C22H24N6O12Zn2 in P-1; r2SCAN+rVV10 shifted to the HSE06 gap; static refractive index n(0): 1.72; high-frequency dielectric constant: 2.96; refractive index n (λ = 589 nm): 1.75; Δn(λ → ∞): 0.309; birefringence at a wavelength of 589 nm: 0.341; constringence: 30
CuNi2F6 in C2/m; r2SCAN+U; formation enthalpy: -2.08 eV per atom
CaLaGa2 in Amm2; DFT (r2SCAN); magnitude of C_Q(La): 6.45 MHz; highest pure quadrupole resonance frequency of lanthanum: 1.37 MHz
TlHg₂MnCl₈ in P1̄; r2SCAN+U+rVV10; Tl 6s electron count per atom (filled states): 2.0; occupied Tl 6s band centre relative to the VBM: -2.80 eV; Tl 6p electron count per atom (filled states): 0.7; Hg 5d electron count per atom (filled states): 10; occupied Hg 5d band centre relative to the VBM: -5.36 eV; Mn 3d electron count per atom (filled states): 5.1
YSe₂ (yttrium diselenide) in P4/nmm; DFT (r2SCAN); Y 4d partial density of states at the Fermi level per eV per Y atom: 0.040; Se 4p partial density of states at the Fermi level per eV per Se atom: 0.16
Zr3NiPdAuAl3 in P-6; DFT (r2SCAN); reflectance at 450 nm: 51 %; reflectance at 550 nm: 53 %; reflectance at 633 nm: 54 %; reflectance at 650 nm: 55 %
FeSnIrO₆ in P3̄1c; r2SCAN+U; Ir 5d electron count per atom (filled states): 6.4; mean energy of the filled iridium 5d states measured from the Fermi level: -4.38 eV; O 2p electron count per atom (filled states): 5.0; mean energy of the filled oxygen 2p states measured from the Fermi level: -3.98 eV
Ca₃YAu₄ in Im3̄m; DFT (r2SCAN); ⟨V_Bader⟩(Ca): 13.5 Å^3; ⟨V_Bader⟩(Y): 16.2 Å^3; ⟨V_Bader⟩(Au): 32.2 Å^3